First-principles data

Calculations on vanadium at the Cr position (site 1 of 2) in Cr3Mn3O8 (space group C2/m, monoclinic) (1 in 6) with PBEsol (remark: not the ground state; doubtful: the moment doesn't fit the electron count, so bands are partly filled on this k-mesh) yield a total magnetization of the cell of 44.01 μ_B and a largest on-site spin moment of 3.966 μ_B.

With r2SCAN+D3(BJ), we obtain for a 2D sheet of TaW2S4Se2 (space group Cm, monoclinic) (1 layer) (remark: doubtful) a WF of 5.48 eV.

Calculations on a neutral Zn vacancy defect in Mg5ZnIn2 (space group C2/m, monoclinic) (32-atom cell, from the pure elements) with HSE06 (remark: doubtful: it includes the strain energy of another functional's geometry) yield a formation enthalpy of 0.95 eV.

With HSE03, we obtain for CdInPS (11-20) (space group R3m, rhombohedral) (6.2 Å film) a CBM depth below vacuum of 3.89 eV.

With PBEsol, we obtain for PdCu5Zn6 (010) (space group Cmmm, orthorhombic) (11.4 Å film) a calculated electronic band gap of 0.00 eV.

Calculations on TaAuAl (space group P4/nmm, tetragonal) with PBEsol yield a C33 of 241.2 GPa, a C44 of 53.79 GPa, a νH of 0.350, an aggregate compressional wave velocity VP of 4.088 km/s, a transverse acoustic velocity vT in polycrystalline form of 1.965 km/s and a Debye characteristic temperature from elastic data of 256.9 K.

With r²SCAN, we obtain for Rb2TeN2 (space group C2/c, monoclinic) a lattice parameter a of 10.57 Å, a lattice parameter b of 6.086 Å and a lattice constant c of 10.57 Å.

With HSE12s, we obtain for the (010) surface of Sc5Se4S (space group Immm) (10.7 Å film) (remark: doubtful: it includes the strain energy of another functional's geometry) a specific surface energy of 0.41 J/m².

Calculations on the (001) surface of NiSeS (space group P213) (8.5 Å film) with HISS (remark: doubtful) yield a CBM depth below vacuum of 4.79 eV.

Calculations on a neutral Ga vacancy defect (site 1 of 2) in MnRh4CuGa2 (space group P4/mmm, tetragonal) (32-atom cell, from the pure elements) with PBEsol (remark: not the ground state) yield a formation enthalpy of 3.75 eV.

Calculations on InSb2Se (100) (space group P-1, triclinic) (8.0 Å film) with HSE06 yield a calculated direct band gap of 1.008 eV.

With r2SCAN+D3(BJ), we obtain for Nb2MoWSe8 (space group Pmm2, orthorhombic) a formation energy from the elements of -0.82 eV per atom.

With optB86b-vdW, we obtain for a neutral Si vacancy defect (4-fold site) in YPtSi2 (space group P21/m, monoclinic) (32-atom cell) a near-Fermi-level density of states (DOS, window half-width ≈ 0.4 eV) of 0.393 states/eV per atom.

Calculations on CdSn4Te5 (110) (space group I4, tetragonal) (13.9 Å film) with PBEsol yield a CBM depth below vacuum of 4.12 eV.

With r2SCAN+D3(BJ), we obtain for In4Se3S (space group P1, triclinic) an average nearest-neighbor distance around S (CN = 3) of 2.567 Å.

With BEEF-vdW, we obtain for IrBi3O7 (space group Cmcm, orthorhombic) a near-Fermi-level density of states (DOS, window half-width ≈ 0.4 eV) of 0.379 states/eV per atom.

With r²SCAN, we obtain for C substituting for Ga (5-fold site) in Ga2GeO5 (space group Pnnm) (1 in 8) a substitutional energy of 6.35 eV.

With LDA, we obtain for Pd5AgSn3 (11-20) (space group P63/mcm, hexagonal) (7.9 Å film) a near-Fermi-level density of states (DOS, window half-width ≈ 0.2 eV) of 0.511 states/eV per atom.

Calculations on Mg6SeS5 (space group Pm, monoclinic) with HSE06 yield a ρ of 2.296 g cm⁻³, a nearest-neighbor distance averaged over all atoms of 2.456 Å, a lattice parameter a of 7.013 Å, a lattice parameter b of 4.049 Å, a lattice constant c of 10.08 Å and a conventional unit cell angle β of 103.4 °.

With vdW-DF, we obtain for a (110)-oriented slab of CaLaCuGa (about 10 Å thick, with Ba for the outermost Ca) a WF of 1.23 eV.

Calculations on MoPd2 (11-20) (space group R-3m, rhombohedral) (11.0 Å film) with PBEsol yield a specific surface energy of 2.14 J/m².

With BEEF-vdW, we obtain for Ru3Ir2Co (10-10) (space group P-3m1, trigonal) (4.6 Å film) a net magnetic moment μ of 0.40 Bohr magnetons per atom.

With SCAN+rVV10, we obtain for AuGa (space group P63/mmc, hexagonal) a near-Fermi-level density of states (DOS, window half-width ≈ 0.2 eV) of 0.321 states/eV per atom and an average Fermi velocity of 10.99 10⁵ m/s.

With r2SCAN+D3(BJ)-ATM, we obtain for a neutral Cd vacancy defect (site 3 of 3) in Cd3Hg3S5Se (space group P1, triclinic) (36-atom cell, from the pure elements) a formation enthalpy of 4.05 eV.

Calculations on TiNi4P2 (space group P42/mnm, tetragonal) with PBEsol yield a bulk modulus B0 of 217 GPa.

Calculations on the (100) surface of Hg5S2Te3 (space group I-4m2) (8.9 Å film) with LDA (remark: doubtful: the cells may differ in a second way, such as a distortion that only some of them made, so their differences needn't come from the stated change) yield a CBM depth below vacuum of 4.91 eV.

With LDA, we obtain for YCo2AlC (100) (space group Cmcm, orthorhombic) (7.6 Å film) a near-Fermi-level density of states (DOS, window half-width ≈ 0.2 eV) of 0.789 states/eV per atom.

Calculations on a neutral As vacancy (3-fold site) in Ba2MgAl2As4 (space group C2/m) (36-atom cell, from the pure elements) with SevenNet-0 (machine-learned potential) yield a formation enthalpy of 2.08 eV.

With HISS, we obtain for InAl4P2As3 (010) (space group Cm, monoclinic) (6.0 Å film) a calculated electronic band gap of 1.32 eV.

Calculations on Ca4In2O (001) (space group I41/amd, tetragonal) (13.7 Å film) with HISS yield a WF of 3.20 eV.

With HISS, we obtain for Ni3AuSn2Sb (space group P1, triclinic) a calculated electronic band gap of 0.00 eV.

Calculations on Nb at the Hf position in Hf3TiS8 (space group R-3m, rhombohedral) (1 in 12) with HSE06+D3(BJ) (remark: doubtful) yield a substitutional energy of 2.53 eV.